First-principles data

CuC2N3 in Cmcm was studied in HSE06+D3, where its atomic volume equals 14.8 A^3/atom.

Within DD-PBE0, SnGeSe4 in I-4 (3 + 3 superlattice) is found to have a median photon energy of the optical transitions of 5.438 eV.